## chromium molybdenum iron silicide Cr2MoFe6Si3 (Immm)
MACE-MPA-0 (machine-learned potential) results
remark: doubtful: the cell and its end members may not have kept one structure
formation energy referenced to the Fm-3m phases of CrFe2Si and MoFe2Si: 0.390 meV atom⁻¹